KNiGaF6 (P312) / Boltzmann equation in the hybrid HSE06 / HSE06 coherence fraction κC/(κP + κC) at room temperature: 7.69 % / mean relative phonon linewidth at room temperature (HSE06): 2.5 %
delafossite cuprous ferrite / Boltzmann equation in the hybrid HSE06 / HSE06 coherence fraction κC/(κP + κC) at room temperature: 0.74 % / mean relative phonon linewidth at room temperature (HSE06): 1.9 %
zinc-blende GaAs (F-43m) / Boltzmann equation in the hybrid HSE06 / HSE06 coherence fraction κC/(κP + κC) at room temperature: 0.28 % / ratio of κL along the most conductive direction to that along the least conductive at room temperature (Boltzmann transport, HSE06): 1.00 / lowest directional lattice thermal conductivity at room temperature from the Boltzmann transport equation with HSE06: 45.05 W/(m K) / mean relative phonon linewidth at room temperature (HSE06): 0.5 % / orientationally averaged κph at room temperature from the BTE with HSE06 force constants: 45.05 W/(m K) [expt.: thermal conductivity = 44 W/(m K) (zincblende, 298 K)]
rhombohedral calcium metagermanate (R-3, rhombohedral) / Boltzmann equation in the hybrid HSE06 / HSE06 coherence fraction κC/(κP + κC) at room temperature: 4.92 % / ratio of κL along the most conductive direction to that along the least conductive at room temperature (Boltzmann transport, HSE06): 1.42 / lowest directional lattice thermal conductivity at room temperature from the Boltzmann transport equation with HSE06: 7.69 W/(m K) / mean relative phonon linewidth at room temperature (HSE06): 2.1 % / orientationally averaged κph at room temperature from the BTE with HSE06 force constants: 9.83 W/(m K)
monoclinic HfV2O6 (C2/m, monoclinic) / Boltzmann equation in the hybrid HSE06 / HSE06 coherence fraction κC/(κP + κC) at room temperature: 3.98 % / mean relative phonon linewidth at room temperature (HSE06): 2.0 %
monoclinic Al4SnO8 (C2/m, monoclinic) / Boltzmann equation in the hybrid HSE06 / HSE06 coherence fraction κC/(κP + κC) at room temperature: 2.30 % / ratio of κL along the most conductive direction to that along the least conductive at room temperature (Boltzmann transport, HSE06): 2.21 / lowest directional lattice thermal conductivity at room temperature from the Boltzmann transport equation with HSE06: 13.49 W/(m K) / mean relative phonon linewidth at room temperature (HSE06): 1.0 % / orientationally averaged κph at room temperature from the BTE with HSE06 force constants: 20.22 W/(m K)
rhombohedral Sn3Te4 (R-3m, rhombohedral) / Boltzmann equation in the hybrid HSE06+D3 (remark: relaxed again to a volume 9% smaller than its try's) / HSE06 coherence fraction κC/(κP + κC) at room temperature: 4.83 % / mean relative phonon linewidth at room temperature (HSE06): 1.5 %
BaGe2P2 (P42mc) / Boltzmann equation in the hybrid HSE06 / HSE06 coherence fraction κC/(κP + κC) at room temperature: 6.94 % / ratio of κL along the most conductive direction to that along the least conductive at room temperature (Boltzmann transport, HSE06): 1.03 / lowest directional lattice thermal conductivity at room temperature from the Boltzmann transport equation with HSE06: 2.12 W/(m K) / mean relative phonon linewidth at room temperature (HSE06): 2.0 % / orientationally averaged κph at room temperature from the BTE with HSE06 force constants: 2.17 W/(m K)
monoclinic Sr2NdBiO6 (P2_1/c, monoclinic) / Boltzmann equation in the hybrid HSE06 / HSE06 coherence fraction κC/(κP + κC) at room temperature: 18.73 % / ratio of κL along the most conductive direction to that along the least conductive at room temperature (Boltzmann transport, HSE06): 1.15 / lowest directional lattice thermal conductivity at room temperature from the Boltzmann transport equation with HSE06: 2.22 W/(m K) / mean relative phonon linewidth at room temperature (HSE06): 3.8 % / orientationally averaged κph at room temperature from the BTE with HSE06 force constants: 2.36 W/(m K)
monoclinic Cu2In2Se3S (C2, monoclinic) / Boltzmann equation in the hybrid HSE06 / HSE06 coherence fraction κC/(κP + κC) at room temperature: 1.87 % / ratio of κL along the most conductive direction to that along the least conductive at room temperature (Boltzmann transport, HSE06): 1.12 / lowest directional lattice thermal conductivity at room temperature from the Boltzmann transport equation with HSE06: 5.26 W/(m K) / mean relative phonon linewidth at room temperature (HSE06): 3.1 % / orientationally averaged κph at room temperature from the BTE with HSE06 force constants: 5.52 W/(m K)
monoclinic CuMnO2 (C2/m, monoclinic) / Boltzmann equation in the hybrid HSE06 / HSE06 coherence fraction κC/(κP + κC) at room temperature: 0.53 % / mean relative phonon linewidth at room temperature (HSE06): 1.7 %